With hybrid DFT (HSE06), we obtain for Ho3ScO6 in Ia-3, cubic a volume of 13.9 Å³/atom.
Calculations on Sc3Al2B2 in Cmmm, orthorhombic with r²SCAN+rVV10 yield a volume of 15.0 Å³/atom.
Calculations on Sr7CoRh8Te8O48 in P1, triclinic with DFT (r2SCAN) yield a volume of 13.9 Å³/atom.
With DFT (r2SCAN), we obtain for LaMgNi2 in Pmma a volume of 19.4 Å³/atom.
Calculations on Nb2Te in C2/m, monoclinic with r²SCAN+D4 yield a volume of 22.8 Å³/atom.
Calculations on Mg2ZnAs2 in P3m1 with DFT (r2SCAN) yield a volume of 20.0 Å³/atom.
Calculations on Ni3Ga2TiO8 in R-3m, rhombohedral with DFT (r2SCAN) yield a volume of 10.2 Å³/atom.
With DFT (r2SCAN), we obtain for TbNiAs in P-6m2, hexagonal a volume of 18.3 Å³/atom.
With DFT (r2SCAN), we obtain for Pt2NiSn in I4/mmm a volume of 15.2 Å³/atom.
Calculations on tin sesquioxide in R-3, rhombohedral with r²SCAN+rVV10 yield a volume of 16.8 Å³/atom.
Calculations on LaNb8O14 in Pbam, orthorhombic with DFT (r2SCAN) yield a volume of 12.3 Å³/atom.
Calculations on SmCrTeO6 in P-31c, trigonal with r²SCAN+U yield a volume of 12.7 Å³/atom.
With DFT (r2SCAN), we obtain for MgBeTe2 in I-42d, tetragonal a volume of 27.8 Å³/atom.
Calculations on Ti5Sn2C3 in R-3m, rhombohedral with DFT (r2SCAN) yield a volume of 13.9 Å³/atom.
With DFT (r2SCAN), we obtain for Cd2SiS4 in I-42m, tetragonal a volume of 24.7 Å³/atom.
Calculations on Cu5FeO8 in F-43m, cubic with r²SCAN+U yield a volume of 10.0 Å³/atom.